| Compound | Symmetry | System | Theory | Result |
|---|---|---|---|---|
| CuAl2AsSe2 | #119 | - | RPA@r2SCAN | heat of formation -0.8 eV/atom |
| Mg3P2O8 | #64 | +2% equibiaxial strain in (001) | GGA-PBEsol | calculated minimum direct band gap 5.048 eV |
| Ir2Cu3Al3 | #156 | - | GGA-PBEsol | heat of formation -0.3 eV/atom |
| InGa3Al2N6 | #146 | -1% equibiaxial strain in (11-20) | GGA-PBEsol | hole effective mass (harmonic mean over directions) 0.543 mₑ; energy difference ΔE with respect to the unstrained lattice 2.720 meV per atom; avg. in-plane stress (+ = tension) -3.634 GPa |
| Sc2PSbO8 | Cmmm | - | mTASK | average electron effective mass 0.42 mₑ |
| MoPt3 | #166 | - | EAM (force field) | incompressibility 233 GPa |
| TiPt2S2Se4 | #156 | P = 1 GPa | LDA | calculated E_gap 0.0 eV |
| GST124 (GeSb2Te4) | #166 | +4.5% equibiaxial strain in (0001) | r²SCAN | mean atomic volume 31 Å³ per atom |